Calculated properties

rhombohedral La4Lu (R-3m); r2SCAN+rVV10; volume per atom 35.4 Å³ per atom
hexagonal ThNbB4 (P6/mmm); GGA-PBEsol; formation energy per atom -0.69 eV/atom
rhombohedral LiLa2FeO6 (R-3); r2SCAN+U; potential well depth ΔE of the polar state 0.0 meV atom⁻¹; energy barrier for polarization reversal 0.0 meV atom⁻¹
Ti2Mo2AlC3 MAX phase; r²SCAN; transport spin polarisation Pt (negative for minority spin) 0.0 %; smallest principal value of the plasma frequency tensor 2.26 eV; maximum plasma frequency over all directions 2.97 eV; resistivity–MFP product 21.7 10⁻¹⁶ Ω m²; ρλ along the best axis 18.3 10⁻¹⁶ Ω m²; worst-axis ρλ product 34.8 10⁻¹⁶ Ω m²
tetragonal copper(I) vanadate (I-42m), temperature: 900, doping: 19; a constant relaxation time in r2SCAN; S (ne = 10¹⁹ cm⁻³, T = 900 K, constant τ) -378 μV K⁻¹; p-type Seebeck coefficient S (10¹⁹ cm⁻³, 900 K, CRTA) 652 μV K⁻¹
triclinic magnesium chlorite (P-1); HSE06, on the structure from r2SCAN+rVV10, of the electrons alone, at long wavelengths; n (HSE06) 1.666; HSE06-calculated refractive-index anisotropy Δn 0.305
rhombohedral thallium bismuth sulfide (R3m), gap: HSE06, wavelength: 589, thickness: 500; r2SCAN+rVV10 with independent particles and HSE06's gap, where absorption reaches 1 per μm; photon energy at α = 1 × 10⁴ cm⁻¹ 1.56 eV
hexagonal CaPt2B (P6222); r²SCAN; lowest principal value of ρe-ph at 300 K from the r2SCAN functional 32.15 μΩ-cm; ρ_max/ρ_min over crystal directions in r2SCAN 2.82; Ziman resistivity ρe-ph at T = 77 K (r²SCAN) 9.17 μΩ-cm; phonon-limited TCR at 300 K 0.392 % per K; Drude relaxation time at 300 K (r2SCAN) 7.7 fs; Drude plasma frequency calculated with r2SCAN 3.35 eV
monoclinic CuMg2O3 (C2/m); r²SCAN; highest magnetic moment on any atom 0.59 μB; saturation magnetic polarisation Js 0.00 T; energy of the lowest non-ferromagnetic order relative to the ferromagnetic state -80 meV per magnetic atom
monoclinic Li6Mg5In4Cl20 (C2/m); r2SCAN+rVV10; formation energy per atom -1.89 eV/atom
YSeI (Pmmn); HSE06+D3; formation energy per atom -1.93 eV/atom
Cd2SnSe4 (P-42m); a fit to the RPA's screening (on r2SCAN's bands); inverse range of the dielectric screening 1.18 Å⁻¹
rhombohedral Ba4Mg3Sn20 (R3m); r²SCAN; volume per atom 33.6 Å³ per atom
rhombohedral BaPtH6 (R-3m), temperature: 600, doping: 21; scattering in proportion to the density of states in r2SCAN with spin-orbit coupling; Seebeck coefficient at 600 K and an electron concentration of 10²¹ cm⁻³ with a scattering rate proportional to the density of states -34 μV K⁻¹; p-type Seebeck coefficient S (p = 10²¹ cm⁻³, T = 600 K, τ⁻¹ ∝ DOS) 42 μV K⁻¹
tetragonal KCu2S2 (I4/mmm); r²SCAN; crystallographic density Dx 3.98 g cm⁻³; density of states at the Fermi energy 0.60 per eV per atom
CsCl-type ruthenium monosilicide; r²SCAN; width of the hyperbolic energy window 0.00 eV; C* (CIE L*C*h) 3; L* colour parameter 68; colour coordinate a* 1; b* (yellowness/blueness) -3; α_sol (flat surface) 48 %
CdCl2-type cadmium(II) bromide; r2SCAN+D4; electron density-of-states effective mass 0.30 m_0; minimum energy separation to the next conduction band for states near the CBM 2.44 eV; minimum directional electron effective mass 0.30 m_0; largest principal value of the conduction-band effective mass tensor 0.33 m_0; energy separation to the next conduction band at the CBM 2.53 eV; density of states effective mass of holes mdh 9.74 m_0
layered LiRhO2 (R-3m), temperature: 300; GGA-PBEsol; largest eigenvalue of the κl tensor at 300 K (Peierls–Boltzmann equation, DFT-PBEsol) 7.41 W m-1 K-1; κL along the lowest-κL direction (PBEsol, 300 K) 2.31 W m-1 K-1; κL,max/κL,min (PBEsol, 300 K) 3.2; orientation-averaged κph at 300 K with all elements monoisotopic, from PBEsol Boltzmann transport 5.73 W m-1 K-1; mean relative phonon linewidth at 300 K (BTE, PBEsol) 7.1 %; MFP above which phonons contribute half of κL at 300 K from the Boltzmann transport equation with PBEsol 7.0 nm
cubic perovskite rubidium germanium bromide; r²SCAN; formation energy per atom -1.17 eV/atom
tetragonal PICl6 (P-421m); r2SCAN+D4; volume per atom 30.9 Å³ per atom
trigonal BaAcGaSi3 (P3m1); r2SCAN, from the optical spectrum; ħω_p (Drude) 3.55 eV
hexagonal LiPbP (P63/mmc); r2SCAN+rVV10; crystallographic density Dx 6.57 g cm⁻³; E_compound − E_competing phases 124 meV atom⁻¹; atomisation energy per atom 3.04 eV/atom; density of states at the Fermi energy 0.05 per eV per atom
monoclinic TbLuW2C3 (Cm); r²SCAN (remark: 4f moments left out); magnetic moment per atom 0.00 μB/atom
monoclinic AcTaO4 (P21/c); r2SCAN, of the electrons alone, at long wavelengths; optical refractive index 2.125; refractive index anisotropy (Δn) 0.044